Formula; Symmetry; Case; Method; Result
Cu₂BaPAs; I4mm, No. 107; -; LDA; density of electronic states g(E) within roughly 0.4 eV on either side of the Fermi level 0.458 states/eV per atom
Ti2AlC MAX phase; P63/mmc; neutral Al-on-C antisite, 32-atom cell; GGA-PBEsol; density of electronic states g(E) within roughly 0.4 eV on either side of the Fermi level 0.478 states/eV per atom
MoSiC₂; P3m1, No. 156; -; GGA-PBEsol; density of electronic states g(E) within roughly 0.4 eV on either side of the Fermi level 0.481 states/eV per atom
NbWS4; P-6m2; V substituting for Nb, 1 in 4; vdW-DF-cx; "density of electronic states g(E) within roughly 0.4 eV on either side of the Fermi level 0.373 states/eV per atom; max. atomic spin moment m_s 0.001 μB"